DFT results

NiPtS2 in I4122 / r²SCAN+rVV10 (remark: doubtful: it includes the strain energy of another functional's geometry) / energy relative to the composition-weighted average of PtS and NiS in their P42/mmc forms: 13.61 meV per atom